First-principles data

We ran r2SCANh on strontium chromium tungsten oxide (Sr₂CrWO₆) (space group C2/m, #12) and found that its calculated bandgap is 0.00 eV.
We ran HSE06 on orthorhombic NaTaO3 (space group Pnma) and found that its calculated bandgap is 4.23 eV. Experimentally, it has a band gap of 4.0 eV (orthorhombic perovskite).
We ran r²SCAN on dhcp samarium (remark: 4f levels left out) and found that its calculated bandgap is 0.00 eV. Experiment gives Sm (rhombohedral) a band gap of 0 eV (metallic, no gap).
We ran r²SCAN on Ta3W4 (space group I4/mmm) and found that its calculated bandgap is 0.00 eV.